{"formula": "m-zirconium oxide", "case": "Y incorporated on the Zr sublattice (YZr), charge +1, spin 1, about C1 symmetry, nucleus: Zr with 7 O at 2.09 to 2.17 Å, 2.17 Å from the atom with the most spin", "xc": "PBEsol on HSE06 geometries", "remark": "a lower, rearranged state exists; the isotropic part is numerically unsure by about 3 MHz; the isotropic part lacks core polarization", "isotropic ⁹¹Zr hyperfine coupling a [MHz]": 9.34}
{"formula": "HfZrO4", "sg": "Pc", "case": "C on O's site next to La on Zr's site, polar orthorhombic phase, Hf and Zr in alternate (001) planes, charge 0, spin 1/2, on the O site with 1 Hf and 2 Zr at a mean 2.11 Å, about C1 symmetry, nucleus: Zr with 7 O at 2.00 to 2.45 Å and 1 C at 2.18 Å, 2.18 Å from the atom with the most spin", "xc": "DD-PBE0 on HSE06 geometries", "remark": "the isotropic part is numerically unsure by about 3 MHz; the isotropic part lacks core polarization", "isotropic ⁹¹Zr hyperfine coupling a [MHz]": -8.38}